compound; system; method; remark; result
low-cristobalite SiO2 (101) facet terminated by single silanols at 4.9/nm²; "C atom (in C6H6N; bonded to H and 2 C; one of 5 alike) of the adsorbed product of the step OH* + aniline → NHPh* + H2O, adsorbate coverage of 0.61 per nm²"; r2SCAN+rVV10; the product may have lower forms; "r(C-H) 1.09 Å; shortest C–C bond 1.39 Å; longest C–C bond 1.40 Å; z − z(top heavy atom of the adsorbate-free surface) 1.4 Å"
a proton bound to N at the 180° domain wall on (10-10) in wurtzite AlN; the zigzag inversion boundary IDB*, charge +1, one defect per 93 Å² of wall, wall moving held flat; HSE06 on r2SCAN+rVV10 geometries; not checked against measurements; barrier to domain-wall motion in the defect-free reference, same wall area 3.071 eV